| Formula | System | Functional | Remark | in-plane surface stress τ in the direction of the 7.27 Å cell vector (positive in tension) [N/m] | Surface stress f⊥ (perpendicular to the 7.27 Å cell edge, positive for tension) [N/m] | Absolute in-plane shear surface stress parallel to the 7.27 Å cell edge [N/m] |
|---|---|---|---|---|---|---|
| a free-standing (101) film of 5 cation layers cut from tetragonal (P42/nmc) Hf0.5Zr0.5O2 | indexed on a 3.6 × 3.6 × 5.2 Å cell, Hf and Zr in alternate planes, at +1.5% biaxial strain, bare | r2SCAN+rVV10 | not checked against measurements; it may have no barrier to the lower form; only metastable | 2.81 | 2.54 | 1.77 |